First-principles data

According to PET-OMat-S (machine-learned potential), Fe4Sn3 in I4/mmm, #139 (remark: doubtful: the cell is unstable against strain in DFT) has a B0 of 50 GPa.

At the GGA-PBEsol level, PdFeOTe in P4/nmm, #129 shows a B0 of 114 GPa.

According to PET-OMat-S (machine-learned potential), NaLiSe in P4/nmm, #129 has a B0 of 29 GPa.

At the r²SCAN level, SbNO in I2_12_12_1, #24 shows a B0 of 24 GPa.

According to SevenNet-l3i5+D3(BJ) (machine-learned potential), RbNa2LaI6 in R3 has a B0 of 14 GPa.

At the PET-OMAD-S (machine-learned potential) level, Mg3HgS4 in P-43m, #215 shows a B0 of 57 GPa.

According to MACE-MPA-0 (machine-learned potential), RbAlO2 (rubidium aluminate) in I-42d, #122 has a B0 of 69 GPa.

At the PET-OMAD-S (machine-learned potential) level, TaMoSi in Fmmm, #69 shows a B0 of 213 GPa.

At the PET-MAD-S 1.6 (machine-learned potential) level, TiRh2Al in P4/mmm, #123 (remark: doubtful: it relaxed to a cell whose proportions differ from the given one's by over 8%) shows a B0 of 169 GPa.

At the GGA-PBEsol level, VCrNi8 in P4/m, #83 shows a B0 of 246 GPa.

According to MACE-MPA-0 (machine-learned potential), SrIrGe2 in R-3m, #166 has a B0 of 81 GPa.

According to PET-MAD-S 1.6 (machine-learned potential), Cd8S5Te3 in P3m1, #156 has a B0 of 50 GPa.

According to GGA-PBEsol, Ir4Sn7Pb in P-43m, #215 has a B0 of 122 GPa.

According to GGA-PBEsol, BaSr2CdTe4 in Cmmm, #65 has a B0 of 38 GPa.

At the EAM (force field) level, Mo3Cu in P2/m shows a B0 of 176 GPa.

At the GGA-PBEsol level, Sr2ZnTe2F2 in P-4m2, #115 shows a B0 of 50 GPa.

According to PET-OMAD-S (machine-learned potential), Y3Zr2TiN6 in C2/m, #12 has a B0 of 202 GPa.

According to r2SCAN+rVV10, HgGaI in P3m1 has a B0 of 19 GPa.

At the HSE level, SrRhSn in P4/nmm shows a B0 of 53 GPa.

According to GGA-PBEsol, SnSiO4 in P2/c, #13 has a B0 of 237 GPa.

According to GGA-PBEsol, Rb2GaAlO4 in I-4, #82 has a B0 of 71 GPa.

According to PET-MAD-S 1.6 (machine-learned potential), MoAl3Cu2 in P4/mmm, #123 has a B0 of 138 GPa.

At the GGA-PBEsol level, HgAlInSe4 in I-4 shows a B0 of 32 GPa.

At the GGA-PBEsol level, Ta6VCr2Co3 in Immm, #71 shows a B0 of 233 GPa.

According to GGA-PBEsol, CaLaPd2As2 in P-3m1 has a B0 of 86 GPa.

At the GGA-PBEsol level, InGa2Al2As5 in Cm, #8 shows a B0 of 67 GPa.

At the GGA-PBEsol level, LiCaSeCl in R3m, #160 shows a B0 of 22 GPa.

According to GGA-PBEsol, Ti3IrRhIn3 in P-6 has a B0 of 145 GPa.

At the MACE-MPA-0 (machine-learned potential) level, Zr4Ta4HgAu3 in I4mm, #107 shows a B0 of 139 GPa.

At the HISS level, YNi4Cu in F-43m shows a B0 of 151 GPa.

According to PET-OMat-S (machine-learned potential), Ba4Ir2Pt2C3N in Fmmm has a B0 of 87 GPa.

According to SevenNet-0 (machine-learned potential), Ca3ZnO in Pm-3m has a B0 of 55 GPa.